DFT results

Calculations on HgMnF6 (space group R-3) with r2SCAN+U yield a calculated band gap of 2.92 eV.
Calculations on MgInF3 (space group Pm-3m) with hybrid DFT (HSE06) yield a calculated band gap of 3.67 eV.
With r2SCAN+rVV10, we obtain for W2ReTe3 (space group Pm) a calculated band gap of 0.06 eV.
With r2SCAN+U, we obtain for Co2OF3 (space group P2_1) a calculated band gap of 1.49 eV.